compound & symmetry & method & remark & enthalpy of mixing ΔH$_{mix}$ from the Pnma end members Ca$_3$SiO and Ca$_3$SnO [meV/atom] \\
\hline
Ca$_{12}$SnSi$_3$O$_4$ & Pm & hybrid DFT (HSE06) & doubtful: it includes the strain energy of another functional's geometry & 7.736 \\